Calculated properties

Sc3C4 (P4/mcc) by r2SCAN -> shear modulus 94 GPa, Young's modulus 231 GPa
Co4PtGa5 (No. 166) by r2SCAN -> shear modulus 66 GPa, Young's modulus 175 GPa
Hf3Ti (No. 194) by r2SCAN -> shear modulus 58 GPa, Young's modulus 149 GPa
Ca3Ta2Nb4O12 (No. 25) by r2SCAN -> shear modulus 89 GPa, Young's modulus 227 GPa
Po3Se4 (C2/c) by r2SCAN+rVV10 -> shear modulus 13 GPa, Young's modulus 34 GPa
Pt2VO6 (No. 87) by r2SCAN+U -> shear modulus 42 GPa, Young's modulus 115 GPa
Hf3GeN (No. 63) by r2SCAN -> shear modulus 102 GPa, Young's modulus 259 GPa
Sr2Ge (No. 225) by r2SCAN -> shear modulus 19 GPa, Young's modulus 48 GPa
La3BiO3 (C2/c) by r2SCAN -> shear modulus 26 GPa, Young's modulus 68 GPa
CrN2 (No. 187) by r2SCAN -> shear modulus 253 GPa, Young's modulus 610 GPa
Hf12Ti8Be2Ga5Sb9 (P-62m) by PBEsol -> shear modulus 85 GPa, Young's modulus 210 GPa
Mg4HgS5 (R3m) by r2SCAN -> shear modulus 19 GPa, Young's modulus 52 GPa